monoclinic NaAs2F7 (C2)
functional: G0W0 from r2SCAN
smallest direct quasiparticle gap from G0W0 on top of r2SCAN: 8.91 eV
minimum direct gap minus fundamental gap from G0W0 on top of r2SCAN: 0.15 eV